Calculated properties

r²SCAN predicts that Pd$_{12}$Au$_3$Sn [P4/mmm] has an average partial charge on palladium by Bader partitioning of -0.04 e, an average partial charge on gold by Bader partitioning of -0.16 e and an average partial charge on tin by Bader partitioning of 0.92 e.